DFT results

formula & symmetry & theory & mean distance between the Bi site and its first-shell neighbors [Å] \\
\hline
Bi$_2$Cd$_3$Pd$_3$ & Pm, no. 6 & GGA-PBEsol & 3.009 \\